breakup of the free negative ion GeCl2(NH2)⁻ into GeCl(NH2)⁻ and Cl fragments
functional: ωB97M-V//ωB97X-D3(BJ)
remark: not checked against measurements
dissociation energy D_0: 4.53 eV

Al2Lu in Fd-3m, Al on Lu's site paired with one Lu vacancy
functional: r2SCAN
remark: this method missed its lab check on diffusion in compounds
migration barrier: 1.42 eV
activation energy for diffusion (formation + migration), stoichiometric crystal at 300 °C: 5.13 eV

decomposition of chemisorbed or physisorbed AlFI2 to surface-bound AlI2 and F on Al/Rh-terminated RhAl(110)
functional: rev-vdW-DF2
remark: this method missed its lab check; a bond is so stretched that an adsorbate may be little more than its pieces; only an estimate, as no saddle converged
E_a from the adsorbed reactant: 1.35 eV

near-interfacial V_O with a neighboring 2 O → 2 N substitution in the a-SiO2/a-InGaZnO4 stack (model 2), depth in a-InGaZnO4 = 1.3 Å, relative to interface 2
functional: TASK
remark: one site in one model; the glass itself may hold the carrier; a nearby site is lower; a lower state of another sort isn't counted; the defect moves or rebonds away from this site; includes a wider rearrangement of the stack; an unsure charge correction; the same calculation in HSE06 missed its lab check
ε(+4/+3) − E_VBM, a-InGaZnO4: 0.33 eV
ε(+3/0) − E_VBM, a-InGaZnO4: 0.58 eV